First-principles data

compound & symmetry & system & method & remark & result \\
\hline
gas-phase dissociative ionization e⁻ + HfCl3(Me-amd) → HfCl2(Me-amd)⁺ + Cl + 2 e⁻ & - & Me-amd: N,N'-dimethylacetamidinato & B2GP-PLYP-D3(BJ)//ωB97X-D3(BJ) & not checked against measurements & thermochemical threshold Eth(0 K) 10.63 eV \\
gas-phase dissociative electron attachment e⁻ + MoCp2Cl → MoCpCl⁻ + Cp & - & - & ωB97M-V//ωB97X-D3(BJ) & not checked against measurements & thermochemical threshold Eth(0 K) 2.70 eV \\
the reaction Ir(EtCp)(chd)(g) + 26 H2O(g) → Ir(s) + 13 CO2(g) + 69/2 H2(g) & - & chd: 1,3-cyclohexadiene & ωB97M(2) with measured sublimation enthalpies & the same calculation in ωB97M-V missed its lab check & ΔH_rxn(298 K) 10.73 eV \\
alpha-alumina & R-3c, rhombohedral & Cr incorporated on the Al sublattice, spin magnetic moments of 1 and 2 μB in charge states +2 and +1, respectively & HSE & such values missed their lab check & E(q = +2, Req of q = +1) − E(q = +2, Req of q = +2) 1.08 eV; dimensionless Huang–Rhys coupling constant S for the defect relaxing in charge state +2 from its charge +1 geometry 14; accepting-mode phonon energy ħΩ for charge state +2, along the +2/+1 configuration coordinate 64 meV; E(q = +1, Req of q = +2) − E(q = +1, Req of q = +1) 1.23 eV; dimensionless Huang–Rhys coupling constant S for the defect relaxing in charge state +1 from its charge +2 geometry 17; accepting-mode phonon energy ħΩ for charge state +1, along the +2/+1 configuration coordinate 63 meV \\